DFT results

Formula	Symmetry	Case	Method	Result
Ni₃Co₂Si₁₀	I4/mmm	point defect Ge_{Si} (site 1 of 3), 2.5% Ge substitution	DFT-r2SCAN	lattice parameter along the a axis 3.775 Å; unit-cell parameter c 26.79 Å; mean dopant-site bond length (CN = 10) 2.557 Å; change in cell volume per atom 0.367 %
Heusler Co₂MnGe	-	point defect Ti_{Mn}, 1 of 8 replaced	DFT-r2SCAN	lattice parameter along the a axis 5.702 Å; mean dopant-site bond length (CN = 8) 2.466 Å; change in cell volume per atom 0.868 %
CoTeBr	Cm	point defect I_{Te}, 1 of 12 replaced	r2SCAN+rVV10	lattice parameter along the a axis 6.247 Å; cell parameter along the b axis 3.615 Å; unit-cell parameter c 6.615 Å; mean dopant-site bond length (CN = 3) 2.679 Å; change in cell volume per atom 1.628 %
Hf4Ir3Cu	I4/mmm	-	DFT-r2SCAN	lattice parameter along the a axis 4.635 Å; unit-cell parameter c 12.97 Å
NbMoSi	P31m	-	DFT-r2SCAN	lattice parameter along the a axis 6.918 Å; unit-cell parameter c 3.337 Å
Hf₅Se₆Te₄	-	two-dimensional (2D) nanosheet	DFT-PBEsol	lattice parameter along the a axis 3.759 Å; cell parameter along the b axis 16.46 Å; thickness between the outermost atoms 3.852 Å
Ga2SiO5	Cmcm	-	DFT-r2SCAN	lattice parameter along the a axis 3.555 Å; cell parameter along the b axis 9.661 Å; unit-cell parameter c 9.324 Å
SnMgP₂O₈	C2/m	-	DFT-r2SCAN	lattice parameter along the a axis 7.908 Å; cell parameter along the b axis 5.261 Å; unit-cell parameter c 6.538 Å; mass per unit volume 4.066 g cm⁻³; ⟨dNN⟩ 1.603 Å; mean bond length at the Mg site for 6-fold coordination 2.119 Å